Computed values

The recoil ejection of AlF from the surface of initially bare Al(111), then modified (added F: 10.9 per nm²) (kick along the outward normal to the group AlF as a whole with ligands that it shared with its neighbours, which has 6 Al-Al and 1 F-Al bonds to the surface and whose Al lies 4.28 Å below the highest atom, 0.83 nm² cell at 0 K, one trajectory after a recoil of 4.375 eV) was studied in r2SCAN molecular dynamics, where its normal component of the AlF kinetic energy after 13.76 fs equals 3.48 eV, its normal component of the AlF kinetic energy after 28.19 fs equals 2.36 eV, its normal component of the AlF kinetic energy after 44.61 fs equals 1.42 eV, its normal component of the AlF kinetic energy after 70.34 fs equals 0.50 eV, its normal component of the AlF kinetic energy after 119.37 fs equals 0.17 eV and its normal component of the AlF kinetic energy after 168.41 fs equals 0.27 eV.